{"compound": "ScAl₃", "space_group": "Pm3̄m, #221", "system": "antimony atoms randomly occupying aluminum lattice sites, defect-to-lattice-site ratio 12.0:100, corresponding to 16% of the aluminum positions", "method": "DFT-PBEsol", "typical distance from Sb to the nearest Sb [Å]": 3.20, "typical distance from Sb to the nearest Sc [Å]": 2.90, "typical distance from Sb to the nearest Al [Å]": 2.91, "typical distance from Sc to the nearest Sc [Å]": 4.11, "typical distance from Sc to the nearest Al [Å]": 2.88, "typical distance from Al to the nearest Al [Å]": 2.82}